Within PBEsol, C4Hf2Lu3Sc in #5 is found to have a longitudinal speed of sound in a polycrystal of 5.023 km/s, a transverse speed of sound in a polycrystal of 3.044 km/s and an elastic Debye temperature of 398.0 K.

Within PET-OMat-S+D3(BJ) (machine-learned potential), half-Heusler AsLiZn is found to have a longitudinal speed of sound in a polycrystal of 5.022 km/s, a transverse speed of sound in a polycrystal of 3.190 km/s and an elastic Debye temperature of 408.2 K.

Within r²SCAN+D3(BJ), KO2SrTl in #12 is found to have a longitudinal speed of sound in a polycrystal of 3.476 km/s, a transverse speed of sound in a polycrystal of 1.985 km/s and an elastic Debye temperature of 239.8 K.

C4TaV3 in #221 was studied in HISS, where its longitudinal speed of sound in a polycrystal equals 9.093 km/s, its transverse speed of sound in a polycrystal equals 5.531 km/s and its elastic Debye temperature equals 866.4 K.